Computed values

transition-state theory with Eckart tunneling on PW6B95-D3(BJ)//ωB97X-D3(BJ) gives the gas-phase protolysis Sn(CH3)4 + N2H4 → Sn(NH2NH)(CH3)3 + CH4 (remark: the same calculation in ωB97M-V missed its lab check on rates) a base-10 logarithm of the limiting high-pressure rate constant k∞ in cm³ molecule⁻¹ s⁻¹ at 100 °C of -36.9, a base-10 logarithm of the limiting high-pressure rate constant k∞ in cm³ molecule⁻¹ s⁻¹ at 200 °C of -31.9, a base-10 logarithm of the limiting high-pressure rate constant k∞ in cm³ molecule⁻¹ s⁻¹ at 300 °C of -28.6 and a base-10 logarithm of the limiting high-pressure rate constant k∞ in cm³ molecule⁻¹ s⁻¹ at 400 °C of -26.3.